Task: estimate the B3LYP-D4/C-PCM with no outer waters result for [Ir(NH2OH)(H2O)5]³⁺ dissolved in water (octahedral, singlet, ligand bound by 1 amine N, protonated at O on N; ligand, in any protonation state: hydroxylamine).
Answer: r(Ir–N_amine) 2.040 Å, shortest Ir–O(water) distance 2.060 Å and longest Ir–OH2 bond length 2.100 Å